amorphous InGaZnO4 surface with OH at an areal density of 6.9 nm⁻², N atom (in C11H24N3Zr; bonded to 2 C and Zr) of reacted ZrCp(NMe2)3 (turned into C11H24N3Zr (with H from the slab, on Ga and O)), adsorbed at an areal density of 0.86/nm² by PBEsol ΔSCF on r2SCAN+rVV10 geometries (remark: its lab check passed, but had no case like this; one small patch, and a learned potential made the glass; the surface is metastable, as it has a lower form; other products may be lower) → binding energy Eb of the nitrogen 1s level with respect to the vacuum level of the surface without adsorbates (calibrated to one measured line) 403.52 eV
α-cristobalite SiO2(101) with 4.9 OCH3 per nm², reaction SiMe3(NMe2) → SiMe3* + NMe2* (opening one of the surface's Si-O bonds; SiMe3(NMe2) = (dimethylamino)trimethylsilane), 1.63 nm² cell, gas at 10 Pa by transition-state theory on r2SCAN+rVV10 (remark: this method missed its lab check on sticking probabilities; a lower path may exist; a lower, reacted state exists; the product can fall back, so it assumes a further step that takes 1 s; with estimated vibrations) → lg(r_net / s⁻¹) per site, competing pathways excluded, T = 150 °C -40.5, lg(r_net / s⁻¹) per site, competing pathways excluded, T = 250 °C -36.2, lg(r_net / s⁻¹) per site, competing pathways excluded, T = 350 °C -33.2, lg(r_net / s⁻¹) per site, competing pathways excluded, T = 450 °C -31.1
rock-salt hafnium mononitride, r2SCAN lattice parameters and atomic positions by HSE06 + Boltzmann transport with a constant mean free path (remark: the same calculation in r2SCAN missed its lab check) → ordinary RH at 295 K (low-field limit, negative if electron-like) -1.18 ×10⁻¹⁰ m³/C
bare W(110), reaction HfCl4 → HfCl3* + Cl* at a full inhibitor layer of acetylacetone (enol) (bound by Hacac → C5H7O2* + ½ H2; 2.7 per nm²), less one molecule per cell,, 1.48 nm² cell, gas at 10 Pa by transition-state theory on rev-vdW-DF2//r2SCAN+rVV10 (remark: not checked against measurements; with estimated vibrations) → Arrhenius parameter Ea for the rate constant from the adsorbed state at 250 °C 0.15 eV, common logarithm of the forward reaction rate coefficient (per second, from the adsorbed state) at 250 °C 11.7, lg(k_rev/s⁻¹), T = 250 °C 12.0, log10 of the one-way (forward) rate per site in s⁻¹ at 250 °C, with no reverse reaction 4.1
Fe in place of Li at the 180° domain wall on (11-20) in R3c LiNbO3, the Y wall, charge +2, defect at (0.25, 0.25, 0.25) of the non-polar parent's rhombohedral cell, one defect per 82 Å² of wall by r2SCAN+rVV10 (remark: not checked against measurements; uncorrected for its images' field, which can attract the wall) → binding energy of the defect to the domain wall, positive for attraction 0.037 eV, magnitude of ΔE between the domains on either side of the wall 0.000 eV
H at the [1-210](20-21) STGB in hcp Ru (tilt axis [1-210], boundary plane (20-21)), energetically preferred site, 0.72 nm² of boundary area per solute atom by r2SCAN → nearest Ru neighbour distance from the H solute 1.90 Å, Bader charge of the H solute -0.21 e, Voronoi volume of the H solute 8.7 Å^3
GaCl adsorbate on a hydroxylated α-Al2O3(0001) surface with a bridging OH coverage of 15.3 per nm², molecular adsorbate, areal density 0.73 nm⁻² by HSE06-D3//r2SCAN+rVV10 (remark: not checked against measurements; partly dissociated, with a bond stretched by over 18%) → electronic adsorption energy ΔE_ads, exothermic negative -1.28 eV
aqueous reaction of H2SO4 with Si(NHSiH3)3–NH2 (a molecular model of silicon nitride) to cleave the Si–N linkage, microsolvated by 3 additional H2O, c(preassociated etchant) = 1 mol/L, competing associative path, not the lowest path found by LC-ωPBE-D3(BJ)/SMD//B3LYP-D4 (remark: this method missed its lab check; rough, as a constrained structure stands in for a saddle; ωB97M-V's Si-N barriers are far below those from measured etch rates) → free energy of activation ΔG_act (25 °C, max. rise from reactants or any prior minimum) 49.3 kJ/mol